Calculated properties

a mean-field microkinetic model on optB88-vdW//rev-vdW-DF2 (worse than guessing on published processes) run on thermal ALD of TiSi2 on Si/Ti-terminated C54-TiSi2(131) (axes a < b < c) from Ti(N(CH3)2)4, then SiH4, doses: 10 Pa for 2 s then 100 Pa for 10 s, with 5 s purges (remark: this model missed its lab check; the model has no sink for the precursor's carbon, so any that stays limits growth; saturation is unsure, as dense layers rebuild the surface; no growth of TiSi2, with solid SiC favoured; that may be false, as this functional puts deposition too far uphill) finished: net number of Si atoms deposited per unit area per cycle at 400 °C = 0.00 atoms/nm², net number of Ti atoms deposited per unit area per cycle at 400 °C = 0.00 atoms/nm²
a mean-field microkinetic model on rev-vdW-DF2 (worse than guessing on published processes) run on thermal ALD of ZrSi2 on Si-terminated ZrSi2(021) (axes c < a < b) from Zr(N(CH3)2)3Cp, then SiCl4, then H2, doses: 10 Pa for 2 s then 100 Pa for 10 s then 100 Pa for 10 s, with 5 s purges (remark: this model missed its lab check; the model has no sink for the precursor's carbon, so any that stays limits growth; no growth of ZrSi2, with solid ZrN favoured; that may be false, as this functional puts deposition too far uphill; not yet steady) finished: net number of Si atoms deposited per unit area per cycle at 200 °C = 0.0093 atoms/nm², net number of Zr atoms deposited per unit area per cycle at 200 °C = 0.00 atoms/nm²